KPb2Cl5 (P21/c): calculated and measured properties

### Density
| source | value | notes |
|---|---|---|
| r2SCAN meta-GGA | 4.71 g/cm³ | calculated |
| r2SCAN+rVV10 | 4.87 g/cm³ | calculated |
| experiment | 4.63 g/cm³ | monoclinic |
| experiment | 4.629 g/cm³ | monoclinic |

### Young's modulus
| source | value | notes |
|---|---|---|
| RPBE | 10.7 GPa | calculated |
| BLYP | 12.2 GPa | calculated |
| revPBE | 10.6 GPa | calculated |
| rVV10 | 32.1 GPa | calculated |
| LAK | 31 GPa | calculated |
| r2SCAN meta-GGA | 31 GPa | calculated |
| vdW-DF2 | 27.5 GPa | calculated |
| BEEF-vdW | 22 GPa | calculated |
| DFT-LDA | 35.8 GPa | calculated |
| r2SCAN+rVV10 | 35.1 GPa | calculated |
| experiment | 27 GPa | E3, approximate |

### Band gap
| source | value | notes |
|---|---|---|
| vdW-DF2 | 3.52 eV | calculated |
| LAK, on the r2SCAN+rVV10 structure | 4.31 eV | calculated |
| an optimally tuned hybrid with spin-orbit coupling | 5.10 eV | calculated |
| r2SCAN meta-GGA | 4.09 eV | calculated |
| B3LYP, on the r2SCAN+rVV10 structure | 5.00 eV | calculated |
| revPBE | 3.61 eV | calculated |
| RPBE | 3.63 eV | calculated |
| BEEF-vdW | 3.75 eV | calculated |
| DFT-LDA | 3.44 eV | calculated |
| HSE06 hybrid DFT | 4.59 eV | calculated |
| rVV10 | 3.49 eV | calculated |
| BLYP | 3.46 eV | calculated |
| LAK | 4.26 eV | calculated |
| r2SCAN+rVV10 | 4.03 eV | calculated |
| experiment | 4.79 eV | monoclinic |